DFT results

crystal  theory  remark  distance to the nearest Ge atom (at the easiest hop's saddle) [Å]  height above the clean surface's outermost atom (at the easiest hop's saddle) [Å]  magnitude of its Hirshfeld spin moment (at the easiest hop's saddle) [μB]
single W adatom on the Al(111) surface whose outermost layer is one-quarter Ge  r2SCAN+rVV10  functionals disagree on its spin; the added element's arrangement is assumed  2.43  1.79  1.39